BEEF-vdW run on TiPd7Cu4 (P-3m1), (10-10) surface, 11.1 Å film finished: computed band gap = 0.00 eV
rVV10 run on BSe (Fmm2), sheet, 2 layers finished: computed band gap = 2.29 eV
vdW-DF3-opt2 run on trirutile zinc tantalate finished: computed band gap = 2.90 eV; vs experiment: ZnTa2O6 (Pbcn): band gap 4.36 eV
HSE06 run on YAgS2 (C2), (100) surface, 13.3 Å film finished: computed band gap = 2.73 eV